DFT results

rhombohedral Pb2SeS in R-3m, #166, superlattice, 1/1 stacking; SevenNet-0 (machine-learned potential); G_VRH: 21.04 GPa; Young's modulus (Voigt–Reuss–Hill average): 54.72 GPa; Poisson's ratio (Voigt–Reuss–Hill average): 0.300; longitudinal sound speed in the polycrystalline material: 3.107 km s⁻¹; polycrystalline shear wave velocity: 1.660 km s⁻¹; elastic Debye temperature θD: 180.6 K
rocksalt indium monoselenide; MACE-MPA-0 (machine-learned potential); ΔHf: -0.45 eV atom⁻¹ [lab value: InSe (phase not stated): formation enthalpy = -28.2 kcal/mol, or -0.611 eV/atom (298 K, combustion calorimetry)]
SnGeTe2, 2D slab; r2SCAN+rVV10 (remark: doubtful); electron affinity χ: 4.36 eV
SnHgSe2, 2D slab, 2L, parallel orientation, Se eclipsing Se; LDA; interlayer binding energy of the bilayer: 0.145 J m⁻²
MgAsP in I212121, 1 + 1 superlattice; HSEsol; conduction-band effective mass: 0.19 m_e
Pt2Pd2Ni2AlGa in Pmmm, 1 + 1 superlattice; LDA; magnetic moment per atom: 0.06 μB per atom
BaSrMgZnN in Pmmm, 3 + 3 superlattice; r2SCAN; density of states within about 0.4 eV of the Fermi energy: 0.642 states/eV per atom
monoclinic BaSrPb4 in P21/m, #11, superlattice, 2/2 stacking; PBEsol; bulk modulus K: 33 GPa
BiInO3 in P63/mmc; r2SCAN; conduction-band effective mass: 0.44 m_e
trigonal MgZnS2 in P3m1, #156, superlattice, 2/2 stacking; PBEsol; bulk modulus K: 67 GPa
Al2AsP in P-3m1, 2 + 2 superlattice; GFN1-xTB (tight binding); average volume per atom: 17.0 Å³ per atom
Sr4Hg3Ga in Pmm2; r2SCAN+D3(BJ)-ATM; density of states within about 0.4 eV of the Fermi energy: 0.792 states/eV per atom
cubic vanadium nitride; WC; density of states within about 0.4 eV of the Fermi energy: 0.857 states/eV per atom
Te2Se, 2D slab, 180°-twisted bilayer, Te-on-Te stacking; LDA; computed energy band gap: 0.37 eV
tetragonal RhAuCd4 in P4/mmm, #123; PBEsol; average volume per atom: 21.5 Å³ per atom
fluorite calcium fluoride; AFQMC; crystal binding energy relative to isolated atoms: 5.446 eV atom⁻¹ [lab value: cohesive energy = 5.348 eV per atom]
tetragonal FeCo4ZnGa2 in P4/mmm, #123; PBEsol; ΔHf: -0.22 eV atom⁻¹
orthorhombic La2Pd2Ga4SiGe in Pmn21, #31, superlattice, 2/2 stacking; vdW-DF-C09 (remark: doubtful: it includes the strain energy of another functional's geometry); ΔHf: -0.74 eV atom⁻¹
L12 Pt3Al; PET-MAD-S 1.6 (machine-learned potential); average volume per atom: 14.8 Å³ per atom
BaAgSb in P63/mmc; PBEsol; bulk modulus K: 46 GPa
hexagonal Ag2CuNiIn4 in P-6m2, #187, superlattice, 2/2 stacking; SOGGA; average volume per atom: 17.9 Å³ per atom
orthorhombic Y2Ir2Zn in Immm, #71; LDA; density of states within about 0.4 eV of the Fermi energy: 0.526 states/eV per atom
Te2As2S, 2D slab; r2SCAN+rVV10; electron affinity χ: 3.89 eV
monoclinic NiPtGe4 in P2/m, #10, superlattice, 1/1 stacking; SevenNet-0 (machine-learned potential); bulk modulus K: 109 GPa